First-principles data

Calculations on a vacant O site with F introduced at the defect near the boundary between HfO2 and (001)-oriented Si (located 1.1 Å into the amorphous HfO2 film from interface 1, the upper (001) silicon surface) with DFT-r2SCAN (remark: one site in one model; includes a wider rearrangement of the stack; not checked against measurements) yield a binding energy of F relative to an interstitial F 6.0 Å into the amorphous HfO2, E_F at the conduction-band minimum of Si (positive = bound) of 0.47 eV.